{"compound": "bare α-Al2O3 (0001) substrate", "system": "surface Al atom (bonded to 3 O, and to N of the adsorbate; 0.3 Å above the adsorbate-free surface's top heavy atom) beside intact adsorbed SiH2(NMe2)2, adsorbate coverage of 0.73 per nm²", "method": "r2SCAN+rVV10", "remark": "partly dissociated, with a bond stretched by over 18%; a bond of the surface opens", "shortest bond length Al-O [Å]": 1.73, "longest bond length Al-O [Å]": 1.74, "bond length Al-N (to the adsorbate) [Å]": 1.89}